DFT results

* Ce4ReBr5 (space group C2/m, No. 12): DFT-HSE06 magnitude of the largest Ce magnetic moment within atomic spheres 1.03 μ_B, magnitude of the largest Re magnetic moment within atomic spheres 0.13 μ_B
* Ti4TaCo5 (space group P4/mmm, No. 123): DFT-r2SCAN Ta magnetic moment 0.17 μ_B
* Ca2SeS (space group P4/mmm, No. 123): DFT-r2SCAN formation enthalpy -2.4 eV per atom
* Hf2Al3C4 (space group P63/mmc): DFT-r2SCAN reflectance at a wavelength of 450 nm 37 %, reflectance at a wavelength of 550 nm 34 %, reflectance at a wavelength of 633 nm 32 %, reflectance at a wavelength of 650 nm 31 %
* La4NiTe3 (space group Cmmm, No. 65): r2SCAN+rVV10 perceptual lightness L* 61, CIELAB a* -1, colour coordinate b* 2, colour coordinate C* (CIELAB) 2
* CaPb2Br6 (space group R-3m, No. 166): r2SCAN shifted to the HSE06 gap with spin–orbit coupling absorption threshold for vertical transitions at α = 1 μm⁻¹ 3.01 eV, calculated offset of the absorption onset above the band gap 0.06 eV, absorption threshold for vertical transitions at α = 10 μm⁻¹ 3.57 eV, direct contribution to the absorption coefficient at 589 nm 0.00 per μm, photovoltaic efficiency limit of a 0.5 μm film from direct optical transitions 4.4 %
* V2AuAl (space group I4/mmm, No. 139): DFT-r2SCAN V/N 15 Å³/atom
* Rb3TbHo2O6 (space group C2/m, No. 12): DFT-r2SCAN occupation n_2p per O atom 5.1, VBM-referenced center of mass of the occupied O 2p partial DOS -1.06 eV
* Y2In5Ge (space group Pmmm): DFT-r2SCAN absorption cross section per unit volume of a small sphere in water from 400 to 700 nm 12 μm²/μm³, absorption cross section per unit volume of a small sphere in water from 700 to 1350 nm 3.4 μm²/μm³
* CaYSn6 (space group P4/mmm, No. 123): DFT-r2SCAN unscreened intraband plasma energy 6.30 eV, minimum Drude plasma frequency over polarization directions 6.10 eV, lowest volume plasmon energy Ep 13.55 eV, −ε1/ε2 at 633 nm 1.1, solar absorptance of an opaque sample 21 %, luminous transmittance T_lum for a 10 nm thin film 18 %
* Rh3AuB (space group R-3m, No. 166): DFT-r2SCAN closest Rh–B contact distance 2.10 angstrom, closest Rh–Au contact distance 2.76 angstrom
* Y8Pt3Te4Se (space group R-3m, No. 166): r2SCAN+rVV10 closest Y–Pt contact distance 2.83 angstrom, closest Y–Se contact distance 2.93 angstrom, closest Y–Te contact distance 3.08 angstrom